Computed values

Q: What does HSEsol give for a (100)-oriented surface of Li₂TlMnBr₆ in P-1, triclinic (t_film = 15.6 Å) (remark: doubtful: the cells may differ in a second way, such as a distortion that only some of them made, so their differences needn't come from the stated change)?
A: The conduction band minimum below the vacuum level is 6.4 eV.

Q: What does HSE06 hybrid DFT give for Y₂NiF₈ in C2/m, monoclinic?
A: The minimum atomic pair distance r_min is 1.920 Å.

Q: What does DFT (PBEsol) give for the (100) surface of CaMgP in I4/mmm (10.2 Å film)?
A: The calculated bandgap energy is 0.0 eV.

Task: estimate the DFT (PBEsol) result for a (110)-oriented surface of WCr₈ in I4/mmm, tetragonal (t_film = 12.1 Å).
Answer: surface energy γ 3.7 J/m2